First-principles data

| compound | method | remark | heat of reaction at 298 K (ΔH, negative if exothermic) [kJ/mol] |
|---|---|---|---|
| gas-phase reaction TiI4 + H2 → TiHI3 + HI | CCSD(T)//PBE0-D3(BJ) | not checked against measurements | 168.5 |